InBeHgAgTe₄ (space group I-4, No. 82) by a learned potential, harmonic, on a structure that the potential relaxed and DFT didn't -> lowest zone-center optical phonon frequency (MLIP, imaginary shown as negative) 36 cm^-1, ω_max(Γ) (MLIP, no LO-TO splitting) 455 cm^-1, lowest vibrational wavenumber among modes that double the unit cell (machine-learned force field, negative when imaginary) 24 cm^-1, MLIP minimum phonon frequency ω_min (negative if imaginary, otherwise 0) 0 cm^-1, phonon ω_max (MLIP) 461 cm^-1, average phonon frequency from a machine-learning interatomic potential 143 cm^-1
BeTe (space group P6₃mc, No. 186) by hybrid DFT (HSE06) -> HSE06 conduction-band effective mass in the light-mass direction 0.32 m_0, HSE06 electron effective mass along the heaviest direction 1.75 m_0, min[E_CB2(k) − E_CB1(k)] for k near the CBM (HSE06) 0.00 eV, assured electron density-of-states effective mass (HSE06) 2.42 m_0, min[E_CB2(k) − E_CB1(k)] for k near the CBM (HSE06, up to 5 eV) 0.00 eV